Computed values

With PET-OMat-S (machine-learned potential), we obtain for Ti₃Co (space group Pm3̄m, #221) a ΔE_f of -0.02 eV/atom. Calculations on a two-dimensional crystal of AgAlCl₄ (space group C2/m, #12) (1 layer) with PBE+D3 (remark: doubtful: it includes the strain energy of another functional's geometry) yield a ΔE_f of -1.20 eV/atom. With MACE-MPA-0 (machine-learned potential), we obtain for NaBiZrTiO₆ (space group Cm, #8) a ΔE_f of -2.59 eV/atom. With MACE-MPA-0+D3(BJ) (machine-learned potential), we obtain for ordered ZnSn₀.₅Si₀.₂₅Ge₀.₂₅O₃ (space group R3, #146) a ΔE_f of -1.86 eV/atom. Calculations on 1T-SnSSe with LDA yield a ΔE_f of -0.43 eV/atom. With LDA, we obtain for CdSnO₃ (space group C2/m, #12) (remark: doubtful: it includes the strain energy of another functional's geometry) a ΔE_f of -1.63 eV/atom. Experimentally, Mg3Sb2 (P-3m1) has a formation enthalpy of -0.59 eV/atom. Calculations on Mg₃Sb₂ (space group Pn3̄m, #224) with r²SCAN yield a ΔE_f of -0.39 eV/atom. Calculations on a two-dimensional crystal of ordered Sn₀.₅Ge₀.₅Se (space group Pmc2₁, #26) (1 layer) with PET-OMat-S (machine-learned potential) (remark: doubtful: it includes the strain energy of another functional's geometry) yield a ΔE_f of -0.30 eV/atom. With LDA, we obtain for Ti₃Mo₃Al₂C₄ (space group P3m1, #156) (remark: doubtful: it includes the strain energy of another functional's geometry) a ΔE_f of -0.61 eV/atom. With PBEsol, we obtain for a two-dimensional crystal of HfSnSeS₃ a ΔE_f of -0.90 eV/atom. Calculations on ordered GaAs₀.₅Sb₀.₅ (space group Pmc2₁, #26) with MACE-MPA-0+D3(BJ) (machine-learned potential) yield a ΔE_f of -0.20 eV/atom. Calculations on KSn₂Cl₅ (space group I4/mcm, #140) with PET-OMAD-S (machine-learned potential) yield a ΔE_f of -1.31 eV/atom. Calculations on Al₃PAs₂ (space group P3m1, #156) with MACE-MPA-0+D3(BJ) (machine-learned potential) yield a ΔE_f of -0.47 eV/atom. With r²SCAN, we obtain for In4AlP4As (space group Cm) a ΔE_f of -0.43 eV/atom. Calculations on InGaAlP₃ (space group P3m1, #156) with PBE+D3 (remark: doubtful: it includes the strain energy of another functional's geometry) yield a ΔE_f of -0.42 eV/atom. Calculations on Ge₃HfSi₂N₈ (space group C2, #5) with PET-MAD-S 1.6+D3(BJ) (machine-learned potential) yield a ΔE_f of -0.77 eV/atom.